Calculated properties

[PET-MAD-S 1.6 (machine-learned potential)] Al5N3PAs [R3m, rhombohedral]: lowest optical-branch frequency at the BZ center (negative for an imaginary mode) = 53.10 1/cm
[EAM (force field)] Co2Pd2Pt3 [Imm2, orthorhombic]: lowest optical-branch frequency at the BZ center (negative for an imaginary mode) = 48.92 1/cm
[PET-OMat-S (machine-learned potential)] CoNi4Ru2Al4 [P3m1, trigonal]: lowest optical-branch frequency at the BZ center (negative for an imaginary mode) = 73.44 1/cm
[SevenNet-0+D3(BJ) (machine-learned potential)] LuLF [P2/c, monoclinic]: lowest optical-branch frequency at the BZ center (negative for an imaginary mode) = 96.94 1/cm
[PET-MAD-S 1.6+D3(BJ) (machine-learned potential)] TiSn3SSe7 [P3m1, trigonal]: lowest optical-branch frequency at the BZ center (negative for an imaginary mode) = 16.25 1/cm
[rVV10] PbZnTe2 [R3m]: lowest optical-branch frequency at the BZ center (negative for an imaginary mode) = 21.47 1/cm
[PET-OMat-S (machine-learned potential)] ZrNbGa4 [P6/mmm, hexagonal]: lowest optical-branch frequency at the BZ center (negative for an imaginary mode) = 62.36 1/cm
[GGA-PBEsol] La2NiP [Pnma, orthorhombic]: lowest optical-branch frequency at the BZ center (negative for an imaginary mode) = 53.56 1/cm